DFT results

1. Pd9Al2Ge (P-3m1): SevenNet-l3i5 (machine-learned potential) V/N 15.1 A^3/atom
2. PtS2Se2V (C2/m): rVV10 V/N 20.4 A^3/atom
3. GeO6Ti2 (C2): r2SCAN meta-GGA V/N 16.4 A^3/atom
4. GeN8Si4Sn (R3m): PET-MAD-S 1.6 (machine-learned potential) V/N 9.3 A^3/atom
5. In3NiPd (P3m1): MACE-MPA-0 (machine-learned potential) V/N 19.5 A^3/atom
6. CdCuS2 (P3m1): PET-MAD-S 1.6 (machine-learned potential) V/N 21.0 A^3/atom
7. O6PbSnSr2 (P4mm): DFT (PBEsol) V/N 14.4 A^3/atom
8. BiLaO6Sc2 (I-42m): DFT (PBEsol) V/N 12.9 A^3/atom